Calculated properties

## YNi2C2 (Fddd)
r2SCAN meta-GGA results
heat of formation: -0.09 eV per atom

## Sr2Cu2MgO2Se2 (I4/mmm)
DFT (PBEsol) results
K_0: 81 GPa